Computed values

Crystal & Symmetry & System & Functional & Remark & Result \\
\hline
InGaZnO$_{4}$ quenched into the amorphous state at 3 K ps⁻¹ & - & O atom (bonded to 2 In and 2 Ga; to 2 In and 1 Ga without the defect; 2.84 Å from the defect) at interstitial H (charge -1; as a hydroxyl; nearest metals Ga at 2.4 Å, In at 2.5 Å, Zn at 2.6 Å, In at 2.6 Å and Ga at 3.5 Å) & HSE06 on r2SCAN geometries & such values missed their lab check; a learned potential made the glass; metals trap two of the electrons, and in HSE06 such forms are almost never as stable as charge +1; includes a lasting rearrangement of the glass & ¹⁷O QCC (C_Q) 1.73 MHz \\
gaseous Li(OH) & - & name: hydroxolithium & r2SCAN-D4//ωB97X-D3(BJ) & not checked against measurements & vertical ionization energy 9.10 eV; IE_ad 8.61 eV; vertical first electron affinity 0.22 eV \\
layered hexagonal (held flat) AlN with B on 8.33% of the cation sites and Lu on 8.33% of the cation sites & - & stress-free, one quasi-random Al40B4Lu4N48 cell & r2SCAN & not checked against measurements & energy relative to the wurtzite-type (B4) structure 269.0 meV per formula unit \\
unpassivated germanium (100) in the p(2×2) tilted-dimer structure & - & O atom (bonded to 2 Ge of the surface) of reacted N2O (split into N2 (with no bond to the surface) and O (on Ge)), surface coverage 0.78 nm⁻² & r2SCAN+rVV10 & other products may be lower & shortest O–Ge bond length to the surface 1.74 angstrom; d$_{max}$(O–Ge) to the surface 1.85 angstrom; Δz above the uppermost heavy atom of the adsorbate-free surface 0.2 angstrom \\
SiH$_{2}$* → SiH* + H* on the Si-terminated tetragonal WSi$_{2}$(112) surface & - & - & RPBE//rev-vdW-DF2 & not checked against measurements & ΔE$_{rxn}$ (species adsorbed separately) -0.22 eV \\
anatase (TiO$_{2}$) & - & vanadium dopant on a titanium site, lowest-energy structure taken separately for each charge & HSE06 & not checked against measurements & formation energy change ΔE$_{form}$ at the VBM for defect charge +1 and a -1.5% hydrostatic change in cell volume -35 meV; E$_{form}$(ε$_{biax}$ = -2%) − E$_{form}$(ε$_{biax}$ = 0), (001) plane, q = +1, E$_{F}$ = E$_{V}$ -176 meV; ΔE$_{form}$ (-1% strain, uniaxial stress ∥ [100], q = +1, E$_{F}$ at VBM, most stable orientation) -38 meV \\
hydrogenated amorphous silicon carbonitride (a-SiCN:H, 21 at.% H, Si$_{46}$N$_{32}$C$_{26}$H$_{28}$ cell) & - & one Kr atom, at the bottleneck in one glass model, encircled by 8 Si, 4 C and 4 N atoms, centred 1.57 Å from the closest atom of the undistorted host, tightest contact 2.20 Å from guest Kr to host H & transition-state theory on r2SCAN+rVV10 & not checked against measurements; the glass is a bond-switching model; uncertain by an order of magnitude or more; a real film may be far more permeable & base-10 logarithm of the gas permeability of that cell in mol/(m·s·Pa) at 25 °C in the dilute limit -60.1; base-10 logarithm of the gas permeability of that cell in mol/(m·s·Pa) at 200 °C in the dilute limit -43.2; base-10 logarithm of the gas permeability of that cell in mol/(m·s·Pa) at 400 °C in the dilute limit -34.7 \\
reactant-side complex (gas-phase addition, MoOCl$_{4}$ + NH$_{3}$ → Mo(NH$_{2}$)(OH)Cl$_{4}$) & - & 2S+1 = 1 & PW6B95-D3(BJ)//ωB97X-D3(BJ) & not checked against measurements & relative enthalpy at 298 K (vs. separated reactants) -57.1 kJ mol⁻¹ \\
La$_{2}$Sn$_{5}$ & Cmmm & r2SCAN-optimized geometry with lattice parameters a < c < b & r2SCAN + Boltzmann transport with a constant mean free path & not checked against measurements & orbital contribution to the transverse MR ratio (3-axis avg., B·λ = 100 T·nm) 11 %; orbital contribution to the transverse MR ratio (3-axis avg., B·λ = 1000 T·nm) 180 %; orbital magnetoresistance with field parallel to current (average of three axes, B times mean free path = 100 T nm) 5.6 %; orbital magnetoresistance with field parallel to current (average of three axes, B times mean free path = 1000 T nm) 50 % \\
bare tungsten(110) & - & reaction MoCl5 → MoCl4* + Cl* at a full inhibitor layer of pyrrole (bound by pyrrole → C4H4N* + ½ H2; 4.7 per nm²), in-plane cell area 1.48 nm² & r2SCAN+rVV10 & not checked against measurements & ΔE$_{rxn}$ (separated reactants → adsorbed products) -1.41 eV \\
bare TiN(100) & - & reaction Ru(EtCp)(dmpd) → Ru(EtCp)* + dmpd* (Ru(EtCp)(dmpd) = (2,4-dimethylpentadienyl)(ethylcyclopentadienyl)ruthenium) at a full inhibitor layer of butanethiol (bound by BuSH → C4H9S* + ½ H2; 5.6 per nm²), 1.78 nm² cell, gas at 10 Pa & transition-state theory on r2SCAN+rVV10 & not checked against measurements; a surface atom is drawn up, over an unknown barrier; from a constrained structure, not a true saddle; its electronic state is in doubt; the inhibitors move aside, over an unknown barrier; the reference layer relaxed to a lower form; the top may be a constrained point on the way into the layer; with estimated vibrations & log10 of the attempt frequency for reaction from the adsorbed state in s⁻¹ at 250 °C 13.9; decadic logarithm of the rate coefficient in s⁻¹ for reaction out of the adsorbed state at 250 °C -62.7 \\
non-crystalline Ga$_{2}$O$_{3}$ & - & Ga atom (neighbours O at 1.85, 1.88, 1.92 and 2.22 Å; nearest metal Ga at 3.00 Å; 1.54 Å from the defect) with the most spin in its sphere at an O vacancy (charge +1; the missing O was bonded to 3 Ga; nearest metals Ga at 1.5 Å, Ga at 1.8 Å, Ga at 2.3 Å, Ga at 3.2 Å and Ga at 3.3 Å) & r2SCAN & a learned potential made the glass; this form is never the stable one in HSE06 & local s spin magnetization inside the PAW sphere 0.060 electrons; n$_{p}$↑ − n$_{p}$↓ within the atomic PAW sphere 0.070 electrons; d-projected spin population within the atomic PAW sphere 0.014 electrons \\